| Compound | Space group | System | Method | Remark | Result |
|---|---|---|---|---|---|
| KNaGdNbO5 | P4/nmm | - | r2SCAN | without LO-TO splitting | highest zone-center phonon 803 cm-1 |
| lead-tin yellow type I (Pb2SnO4) | P42/mbc, tetragonal | - | r2SCAN | - | highest phonon frequency 615 cm-1; mean phonon frequency 285 cm-1; Debye temperature of the mean phonon frequency 546 K; widest phonon gap 0 cm-1; zero point energy 53.0 meV/atom; isochoric specific heat at 298 K 0.241 J/(g K) |
| Cu2MgO4 | I41/a, tetragonal | - | r2SCAN | - | percent change of axes for 1 percent of volume (a) 0.38; percent change of axes for 1 percent of volume (c) 0.25 |
| Ba3MgPtO6 | R-3c, rhombohedral | - | r2SCAN | - | strongest Raman line 557 cm-1; strongest Raman line percent of area 37; strongest Raman line efficiency 390 ×10⁻⁹ per cm per sr; total Raman efficiency 1000 ×10⁻⁹ per cm per sr; mean electronic permittivity 4.50 |
| AgZnInF6 | P-31c, trigonal | - | r2SCAN | - | highest polar longitudinal frequency 492 cm-1 |
| cubic cadmium peroxide | - | - | r2SCAN | - | rms displacement along one axis at 298 K (Cd) 0.088 Å; rms displacement along one axis at 298 K (O) 0.093 Å |
| 1T-tantalum diselenide | - | - | r2SCAN+rVV10 | - | vibrational free energy (50 K) 28 meV/atom; vibrational free energy (100 K) 24 meV/atom; vibrational free energy (200 K) 4 meV/atom; vibrational free energy (298 K) -28 meV/atom; vibrational free energy (600 K) -168 meV/atom; vibrational free energy (1000 K) -413 meV/atom |
| RhBO3 | R-3c, rhombohedral | - | r2SCAN | - | highest phonon frequency 1347 cm-1; highest longitudinal phonon frequency at gamma 1330 cm-1; mean phonon frequency 576 cm-1; Debye temperature of the mean phonon frequency 1104 K; widest phonon gap 265 cm-1; zero point energy 107.0 meV/atom |
| AgGaGeSe4 | I-4, tetragonal | at 600 K | r2SCAN+rVV10 | - | cubic forces at classical thermal displacements percent of harmonic 27; four phonon percent of heat carrying phonons scattering 27; tunnelling percent of conductivity 12 |
| Y3Cu3Sb4 | I-43d | holes | HSE06 + spin-orbit coupling | - | Seebeck coefficient at 900 K (doping 1e+18 per cm³) -89 μV/K; Seebeck coefficient at 900 K (doping 1e+19 per cm³) 238 μV/K; Seebeck coefficient at 900 K (doping 1e+20 per cm³) 284 μV/K; Seebeck coefficient at 900 K (doping 1e+21 per cm³) 112 μV/K |
| Ba5Tm8Zn4O21 | I4/m, tetragonal | - | r2SCAN | - | static dielectric constant 18.0 |
| Sr2ScVO6 | Fm-3m, cubic | - | r2SCAN | has imaginary modes | most imaginary phonon frequency -98 cm-1; highest phonon frequency 833 cm-1 |
| CaCuIn2 | Cmcm | - | r2SCAN | - | vibrational free energy (50 K) 22 meV/atom; vibrational free energy (100 K) 16 meV/atom; vibrational free energy (200 K) -9 meV/atom; vibrational free energy (298 K) -45 meV/atom; vibrational free energy (600 K) -201 meV/atom; vibrational free energy (1000 K) -469 meV/atom |
| Ba(N3)2 (barium azide) | P21/m, monoclinic | n-type carriers | r2SCAN + spin-orbit coupling | - | highest power factor over relaxation time (300 K) 6.0 ×10¹⁰ W/(m K² s); highest power factor over relaxation time (600 K) 12 ×10¹⁰ W/(m K² s); highest power factor over relaxation time (900 K) 20 ×10¹⁰ W/(m K² s) |
| Ca3SnH2 | Cmcm, orthorhombic | hole carriers | HSE06 + spin-orbit coupling | - | Seebeck coefficient at 900 K (doping 1e+18 per cm³) -150 μV/K; Seebeck coefficient at 900 K (doping 1e+19 per cm³) 260 μV/K; Seebeck coefficient at 900 K (doping 1e+20 per cm³) 290 μV/K; Seebeck coefficient at 900 K (doping 1e+21 per cm³) 148 μV/K |
| ErCu2Ge2 | I4/mmm | - | r2SCAN | - | rms displacement along one axis at 298 K (Er) 0.082 Å; rms displacement along one axis at 298 K (Cu) 0.097 Å; rms displacement along one axis at 298 K (Ge) 0.083 Å |